* GeSiO4 (P21), +1.5% uniaxial strain along [100]: PBEsol strain energy 0.273 meV per atom, tension-positive uniaxial stress 0.718 GPa
* Y₂Ti₂O₃S₃ (P4̄m2), at a pressure of 7.5 GPa: PBEsol volumetric strain -6.426 %
* In₂NAs (R3m): LDA formation energy from the elements 0.03 eV/atom
* HfZr₃O₈ (P1), ε = +3% along [001], all other strain components zero: PBE strain energy 8.832 meV per atom, tension-positive uniaxial stress 8.213 GPa